Computed values

- triclinic Mo11K5O31 in P1: r²SCAN+U (remark: the magnetic order is undecided) maximum local magnetic moment 0.97 μ_B, saturation magnetization 0.04 T, absolute spin polarisation at the Fermi level 26 %, energy advantage of parallel spin alignment over the best alternative arrangement -50 meV per magnetic atom
- monoclinic Cr2FeTe4 in C2/m: r2SCAN calculated bandgap energy 0.00 eV
- CaCu5-type Co5La: r2SCAN formation energy per atom 0.04 eV atom⁻¹
- monoclinic SnFeCsS4 in Cm: r²SCAN linear response spin-wave bandwidth (linear response) 120 meV, linear-response Curie–Weiss temperature ΘCW -1014 K, spin-wave velocity (linear response) 66.8 km s⁻¹
- orthorhombic Bi2PdCs2 in Cmcm: HSE06 calculated Eg^dir 1.30 eV
- trigonal PbBaTeO6 in P312: r2SCAN volumetric mass density 6.29 g cm⁻³, energy above the convex hull of competing phases -27 meV atom⁻¹, cohesive energy (E_coh) 4.33 eV atom⁻¹
- monoclinic Ta2CdO6 in P21/c: PBE volumetric mass density 8.16 g cm⁻³, energy above the convex hull of competing phases 30 meV atom⁻¹, cohesive energy (E_coh) 6.43 eV atom⁻¹
- monoclinic OsScPbSrO6 in Cm: r2SCAN maximum local magnetic moment 1.30 μ_B, saturation magnetization 0.00 T, energy advantage of parallel spin alignment over the best alternative arrangement -77 meV per magnetic atom
- rhombohedral Pt3Ac2Si in R-3m: r2SCAN volume per atom 20.9 Å^3/atom
- orthorhombic AuNaO2 in Pmma: r2SCAN volumetric mass density 7.54 g cm⁻³, cohesive energy (E_coh) 3.40 eV atom⁻¹
- orthorhombic TiBaAg2S4 in Fddd: PBE volume per atom 24.1 Å^3/atom
- trigonal Pd5BaH6 in P3m1: r2SCAN volumetric mass density 7.97 g cm⁻³, cohesive energy (E_coh) 3.32 eV atom⁻¹, total density of states (TDOS) at EF 0.25 per eV per atom
- tetragonal Mn2UC in P4/nmm: r²SCAN+rVV10 volumetric mass density 9.72 g cm⁻³, energy above the convex hull of competing phases 203 meV atom⁻¹, cohesive energy (E_coh) 5.12 eV atom⁻¹, total density of states (TDOS) at EF 0.67 per eV per atom
- Pm2Pd6B in P4/mmm: r2SCAN volume per atom 16.9 Å^3/atom
- NiCrF6 in Pn-3: HSE06 formation energy per atom -2.55 eV atom⁻¹
- cubic GaPtNp in P213: r2SCAN volume per atom 22.8 Å^3/atom